Simulation summary

formula	symmetry	functional	result
rhombohedral Lu1 Rb1 S2	R3̄m, no. 166	PBE	calculated E_g (direct) 3.096 eV
ZrTaTi2Si4	Pmm2	PBEsol	length of lattice vector a 3.647 angstrom; length of lattice vector b 7.472 angstrom; c 4.544 angstrom; mass density 6.440 g/cc; ⟨d_NN⟩ 2.588 angstrom; min. Ta–1NN distance 2.656 angstrom